Computed values

formula, symmetry, functional, result
orthorhombic CGe₃Si₂, No. 44, PET-OMAD-S (machine-learned potential), K_0 99 GPa
trigonal GeINaO₆, No. 149, AM05, lowest zone-centre optic mode frequency (negative when imaginary) 132.1 cm^-1